Calculated properties

Si(100)-2×1 fully terminated by H–Si–Si–H dimers, reaction Si-H* + BEt3 → Si-BEt2* + C2H6 (ligand exchange on a hydrogen-ended surface), 1.18 nm² supercell / r2SCAN+rVV10 (remark: its k-points omit Γ, so the gap may be too wide) / slab ε_LUMO referenced to the vacuum level (after the step, any evolved gas removed) -3.25 eV
hydroxylated monoclinic HfO₂(1̄11), with 2.3 terminal OH and 2.3 bridging OH per nm², reaction O-H* + Si3H8 → O-SiH2(SiH3)* + SiH4 (first ligand exchange), 1.31 nm² supercell / HSE06-D3(BJ)//r2SCAN+rVV10 / slab ε_LUMO referenced to the vacuum level (after the step, any evolved gas removed) -1.67 eV
α-cristobalite SiO₂(101) surface with 4.9 single silanol groups/nm², reaction O-P(NMe2)2* + H2O → O-P(NMe2)(OH)* + HNMe2 (co-reactant's ligand exchange; following O-H* + P(NMe2)3 → O-P(NMe2)2* + HNMe2; the grafted P is bonded to one O of the surface), 1.63 nm² supercell / HSE06-D3(BJ)//r2SCAN+rVV10 / slab ε_LUMO referenced to the vacuum level (after the step, any evolved gas removed) -0.93 eV
Ge(110), with one H on each top Ge atom, etch step (*Ge)(*GeH)2Ge• + PF5(g) → (*Ge)(*GeH)2GeF + PF4(g) (the dangling bond taking F from PF5), 1.36 nm² cell / HSE06-D3(BJ)//r2SCAN+rVV10 (remark: its k-points omit Γ, so the gap may be too wide) / position of the slab's lowest empty electronic level after the step and loss of any gaseous product (vacuum level set to zero) -2.89 eV